TaCoNiSi2 (tantalum cobalt nickel silicide) (I-4m2, no. 119) / DFT-r2SCAN / density of states within about 0.2 eV of the Fermi level 0.585 states/eV per atom
Co2TlF6 (cobalt thallium fluoride) (P1, no. 1) / PBE+U / largest spin moment on one atom 2.800 μB
MoS2Se2W (P-6m2, no. 187), -1.5% biaxial strain parallel to (0001) / GFN1-xTB (tight binding) (remark: doubtful: it relaxed to a cell whose proportions differ from the given one's by over 8%) / energy relative to the unstrained cell 5.134 meV/atom / mean in-plane stress, positive in tension -3.080 GPa
Cu2ScAlO4 (copper scandium aluminum oxide) (C2/m, no. 12) / DFT (LDA) / calculated band gap 2.03 eV
alpha-aluminium orthophosphate / PBE0@PBE / calculated band gap 8.51 eV; vs observed: AlPO4 (phase not stated): optical gap = 8.1 eV
Cd5S4Se (R3m), at 2 GPa / DFT-PBE / mean electron mass 0.11 m_e
YInN2 (yttrium indium nitride) (P-3m1, no. 164) / DFT-PBE / hole mass (harmonic mean over directions) 0.442 m_e
AgLaO2 (silver lanthanum oxide) (R-3m, no. 166) / DFT-PBEsol / mean electron mass 0.38 m_e
ordered Mg0.5Zn0.5Se (P3m1, no. 156), uniaxial strain ∥ [0001]: +2.25%, transverse dimensions constant / DFT-PBEsol (remark: without LO-TO splitting) / top optical phonon 281 cm-1
TiPdSi2 (Pmc21), -2.4% uniaxial strain along [001] / DFT-r2SCAN / volume 14.6 Å³/atom
Na2CaNI (P4/mmm), -1.5% uniaxial strain along [100] / PET-OMat-S (machine-learned potential) / volume 23.2 Å³/atom
Ta3Nb4VN8 (tantalum niobium vanadium nitride) (Cm, no. 8), -1.2% biaxial strain parallel to (001) / DFT-PBEsol / density of states within about 0.4 eV of the Fermi level 0.117 states/eV per atom / energy relative to the unstrained cell 7.346 meV/atom / mean in-plane stress, positive in tension -9.638 GPa